First-principles data

trigonal ordered Ge0.5Si2Sn0.5C2 (space group No. 156)
functional: r2SCAN+rVV10
mean density of states in a window of roughly ±0.2 eV centred on EF: 0.120 states/eV per atom

TiCoIrAl (space group P4mm), on the lattice of TiCoNiAl
functional: DFT (LDA)
calculated band gap: 0.00 eV

Al5BN6 (space group P3m1), at 10 GPa
functional: DFT-r2SCAN
conduction-band effective mass: 0.39 m_e

α-tin
functional: DFT (LDA)
mean density of states in a window of roughly ±0.2 eV centred on EF: 0.064 states/eV per atom
shear modulus (VRH average): 22.61 GPa
Young's modulus E in the Hill approximation: 58.06 GPa
C11: 66.10 GPa
C12: 34.22 GPa
C44: 28.57 GPa
expt.: C11 69 GPa (semiconducting form), C12 29 GPa (diamond), C44 36.2 GPa (gray tin); Sn (I41/amd): shear modulus 20.8 GPa; Sn (β (tetragonal), I41/amd): Young's modulus 44 GPa

NiCuSe2S2 (space group P2/m), +1.5% uniaxial strain along [001], other dimensions held
functional: optB88-vdW
mean density of states in a window of roughly ±0.2 eV centred on EF: 0.548 states/eV per atom

orthorhombic B3NAs2 (space group No. 44)
functional: DFT-r2SCAN
calculated min. direct gap: 0.922 eV

cubic Mg3BIn (space group No. 221)
functional: MACE-MPA-0 (machine-learned potential)
lowest Γ-point phonon frequency excluding acoustic modes (imaginary reported as negative): 77.72 cm-1

orthorhombic Nb2RhGa (space group No. 47)
functional: DFT-PBEsol
volume: 15.5 Å3/atom